[DFT (r2SCAN)] low-density amorphous InGaZnO₄ (5.53 g/cm³), Ga atom (bonded to 4 O; 2.70 Å from the defect) at interstitial H (charge -1; as a hydroxyl; nearest metals Zn at 2.5 Å, Zn at 2.5 Å, In at 2.6 Å, Ga at 2.7 Å and Ga at 2.9 Å) (remark: not checked against measurements; a learned potential made the glass; metals trap two of the electrons, and in HSE06 such forms are almost never as stable as charge +1; without the cell's charged background, about 0.2 eV higher per unit of positive charge; with the core hole its sign may differ): initial-state gallium 1s core-electron binding energy minus its mean value in the film without defects = 0.21 eV, initial-state Ga 1s core-level binding energy shift relative to the same atom in the defect-free structure = 0.22 eV
[DFT (r2SCAN)] amorphous 1:4:1 indium-gallium-zinc oxide, Ga atom (bonded to 4 O; to 5 O without the defect; 3.50 Å from the defect) at interstitial H (charge -1; as H on metal; nearest metals Zn at 1.6 Å, Ga at 1.8 Å, Ga at 2.7 Å, Ga at 3.4 Å and Ga at 3.4 Å) (remark: not checked against measurements; a learned potential made the glass; usually not the lowest form at this charge; without the cell's charged background, about 0.2 eV higher per unit of positive charge; with the core hole its sign may differ): initial-state gallium 1s core-electron binding energy minus its mean value in the film without defects = 0.07 eV, initial-state Ga 1s core-level binding energy shift relative to the same atom in the defect-free structure = -0.02 eV
[DFT (r2SCAN)] amorphous In-Ga-Zn oxide (In:Ga:Zn = 1:3:2), Ga atom (bonded to 4 O; 3.96 Å from the defect) at an O vacancy holding two H (charge 0; as two H on metals; the missing O was bonded to 2 Ga and 1 Zn; nearest metals Ga at 1.7 Å, Zn at 2.0 Å, Ga at 2.0 Å, Ga at 3.1 Å and In at 3.4 Å) (remark: not checked against measurements; a learned potential made the glass; with the core hole its sign may differ): initial-state gallium 1s core-electron binding energy minus its mean value in the film without defects = 0.05 eV, initial-state Ga 1s core-level binding energy shift relative to the same atom in the defect-free structure = -0.06 eV
[DFT (r2SCAN)] amorphous Ga2O3, Ga atom (bonded to 4 O; 2.85 Å from the defect) at an O vacancy (charge 0; the missing O was bonded to 3 Ga; nearest metals Ga at 1.5 Å, Ga at 1.7 Å, Ga at 2.0 Å, Ga at 2.8 Å and Ga at 3.1 Å) (remark: not checked against measurements; a learned potential made the glass; with the core hole its sign may differ): initial-state gallium 1s core-electron binding energy minus its mean value in the film without defects = 1.03 eV, initial-state Ga 1s core-level binding energy shift relative to the same atom in the defect-free structure = 0.37 eV